Computed values

disordered RuO2/Ru(0001) with 3.8 OH nm⁻², a stand-in for ruthenium's native oxide, reaction O-H* + RuO4 → O-RuO3(OH)*, 1.57 nm² surface unit cell, gas-phase pressure of 10 Pa by transition-state theory on r2SCAN+rVV10 (remark: this method missed its lab check on sticking probabilities; a structure isn't fully relaxed; includes a rearrangement of the surface; its electronic state is in doubt; one patch of a glass that a learned potential made; other bonds change too; the product can fall back, so it assumes a further step that takes 1 s) => base-10 logarithm of the per-site net rate in s⁻¹ at 150 °C, assuming no competing reactions 4.3, base-10 logarithm of the per-site net rate in s⁻¹ at 250 °C, assuming no competing reactions 4.1, base-10 logarithm of the per-site net rate in s⁻¹ at 350 °C, assuming no competing reactions 3.7, base-10 logarithm of the per-site net rate in s⁻¹ at 450 °C, assuming no competing reactions 3.2
gaseous cyclo[CH(CH2CH3)CH2CH2CH2CH2], p = 10 Pa, p(N2) = 100 Pa by unimolecular rate theory on r2SCAN-D4//PBE0-D3(BJ) (remark: the same calculation in ωB97M-V missed its lab check on main-group rates; faster routes may be missing) => upper bound on the total one-step unimolecular decomposition rate constant, as log10(k/s⁻¹), at 100 °C -23.2, upper bound on the total one-step unimolecular decomposition rate constant, as log10(k/s⁻¹), at 200 °C -14.0, upper bound on the total one-step unimolecular decomposition rate constant, as log10(k/s⁻¹), at 300 °C -8.0, upper bound on the total one-step unimolecular decomposition rate constant, as log10(k/s⁻¹), at 400 °C -3.8, temperature for an upper-limit total one-step unimolecular decomposition rate of 0.01 s⁻¹ 455 °C